First-principles data

formula, case, method, remark, harmonic frequency [1/cm]
Au(111) with no preadsorbed species, "band of the antisymmetric Si-C stretch of CH3 bonded to Si (mixed with the rock of CH3 bonded to Si; one mode per cell) at the reacting site after the step SiMe3(NMe2) → SiMe3* + NMe2*, 1.2 nm² cell", PBEsol, such values missed their lab check in r2SCAN+rVV10; the real surface's full reconstruction is left out; the product may have lower forms, 652